{"compound": "Sr2Cd2P2Te", "space_group": "R-3m", "method": "HSE06", "calculated smallest direct gap [eV]": 1.56}
{"compound": "K₃NaGe₄", "space_group": "Cmcm", "method": "HSE06", "calculated smallest direct gap [eV]": 1.73}
{"compound": "rocksalt BaPo", "method": "HSE06", "calculated smallest direct gap [eV]": 2.54}
{"compound": "Be₂(BO₃)(ClO₂)", "space_group": "C2", "method": "HSE06", "calculated smallest direct gap [eV]": 5.42}
{"compound": "Cs₆HTe₂F", "space_group": "Fm3̄m", "method": "HSE06", "calculated smallest direct gap [eV]": 3.18}
{"compound": "Al₂SeS₄", "space_group": "I4/m", "method": "HSE06", "calculated smallest direct gap [eV]": 3.29}
{"compound": "NaCaLaTe₃", "space_group": "Imm2", "method": "r2SCAN", "calculated smallest direct gap [eV]": 2.11}
{"compound": "Cs₂K₂TiO₄", "space_group": "I4̄2m", "method": "HSE06", "calculated smallest direct gap [eV]": 4.27}